Sc3CoC4 (Immm) by r2SCAN => equilibrium crystal shape (ECS) elongation 1.01, degree of flatness of the equilibrium particle shape 1.209, average surface energy of the equilibrium crystal shape 1.73 J m-2, formation energy E_f of 5 nm NPs -0.374 eV/atom, sphericity (Wulff construction) 0.88
CuZn2AlSe4 (I-4), (100) slab by r2SCAN => surface formation energy 0.75 J m-2
ReTeSe (P-1) by r2SCAN (remark: with spin-orbit coupling) => decomposition energy ΔE_d (compound minus competing phases) 56 meV/atom
CaLaFeSnO6 (Pc) by r2SCAN+U => computed smallest direct gap 2.81 eV
Ga2AlAs3 (I-4m2) by HSE06 => computed smallest direct gap 1.82 eV, computed E_g (with SOC) 1.71 eV
rutile-type rhodium(IV) oxide by r2SCAN (remark: the magnetic order is undecided) => magnetic moment per atom 0.24 μB per atom
Ga3Se4 (P-43m), (100) slab by RPBE => surface formation energy 0.02 J m-2
NdZn3V4O12 (Im-3), (211) slab by r2SCAN => surface formation energy 1.23 J m-2
Ag3HfF7 (Cm), neutral silver-site vacancy, Ag-rich by r2SCAN+rVV10 => energy of formation 1.52 eV
MgZn3Te4 (P-43m), (100) surface by r2SCAN => ΔE_ads(NH3) at the r²SCAN level -0.83 eV
BaAlBO4 (Cm) by r2SCAN => hydrogenic donor ionization energy E_D 131.9 meV, effective Bohr radius of a hydrogenic donor 6.4 Å, static dielectric constant for point-charge screening 9.4
L12 VRh3, (211) slab by r2SCAN => vacuum work function 4.56 eV
Mg2TeO5 (C2/c) by r2SCAN => heat of formation -2.15 eV/atom
Al2CS (I-42d), sodium substitutional on aluminum by the study of a defect (r2SCAN, along one configuration coordinate) => full width at half-maximum (FWHM) of the defect-related PL band at 300 K 0.34 eV, Huang-Rhys factor of the defect 4.9
ZrSb2 (Pnnm) by r2SCAN => shear modulus G 54 GPa, Young modulus 134 GPa
Ni2As (P-62m), (10-11) surface, no spin by r2SCAN => surface formation energy 0.89 J m-2